[DFT (PBEsol)] CdZnTe2 (Pmc21), (110) surface, 3.8 Å film: electron affinity (EA) = 3.43 eV
[rVV10] CaThI6 (calcium thorium iodide) (C2/m, monoclinic), freestanding sheet, 3L: electron affinity (EA) = 3.88 eV
[r2SCAN meta-GGA] iron(II) fluoride (Pbcn, orthorhombic), (010) slab, slab thickness = 11.5 Å (remark: not the ground state; doubtful: the run may have ended in a false, metastable or unconverged electronic or spin state): electron affinity (EA) = 3.28 eV
[rev-vdW-DF2] arsenopyrite-type rhodium diphosphide (P21/c, monoclinic), (100) slab, slab thickness = 15.8 Å: electron affinity (EA) = 5.34 eV